Calculations on the aqueous cleavage of the Si-N bond of SiF3-N(SiH3)2 (a cluster model of silicon nitride) by H3PO4 (no further explicit waters, etchant at 1 mol/L, associative path) with ωB97M-V/SMD//B3LYP-D4 (remark: this method missed its lab check) yield an E$_{el}$(product complex) − E$_{el}$(separated reactants) of -52.7 kJ/mol. Calculations on the oxidation of the Ge–Si bond in GeH$_{3}$-SiH$_{3}$ (a cluster model of SiGe) by aqueous H$_{2}$O$_{2}$ in the presence of F⁻ (stepwise oxidation mechanism, with 3 additional explicit waters, etchant as a preformed complex at 1 M) with ωB97M-V/SMD//B3LYP-D4 (remark: this method missed its lab check) yield an E$_{el}$(product complex) − E$_{el}$(separated reactants) of -450.2 kJ/mol. With ωB97M-V/SMD//B3LYP-D4, we obtain for the aqueous cleavage of the Si-O bond of SiF3-OSi(OH)3 (a cluster model of SiO2) by F⁻ (1 further explicit water, etchant at 1 mol/L, associative path) (remark: this method missed its lab check; with so few waters the separated reactants lie too high, so the etchant seems too reactive) an E$_{el}$(product complex) − E$_{el}$(separated reactants) of -127.1 kJ/mol. Calculations on Si-Si scission by F⁻(aq) (Si model cluster: Si(OH)$_{3}$-SiH(SiH$_{3}$)$_{2}$) (with 3 extra explicit water molecules and 1 M etchant, via an associative route) with ωB97M-V/SMD//B3LYP-D4 (remark: this method missed its lab check) yield an E$_{el}$(product complex) − E$_{el}$(separated reactants) of -142.8 kJ/mol.